DFT results

PbTe₂ [I4/mcm, #140] was studied in DFT-r2SCAN, where its density equals 7.57 g/cm³, its energy above competing phases equals 60 meV/atom, its cohesive energy equals 2.73 eV/atom and its states at Fermi level equals 0.05 per eV per atom.